Formula & Space group & System & Method & Calculated band gap [eV] \\
\hline
MoCrN$_2$ & P3m1 & - & r2SCAN+rVV10 & 0.00 \\
Ni$_2$ReSi & Fm$\bar{3}$m & constrained to the MnNi$_2$Si lattice & rSCAN & 0.00 \\